Computed values

HfTiAgAu in P4mm was studied in r2SCAN meta-GGA, where its shortest Ti–Ag bond length equals 2.79 Å and its shortest Hf–Au bond length equals 2.84 Å.
Within r2SCAN+rVV10, SrLaAgS3 in Cmcm is found to have a hole effective mass along a of 1.2 m0, a m_h* along c of 1.8 m0 and a hole effective mass along the b axis of 1.8 m0.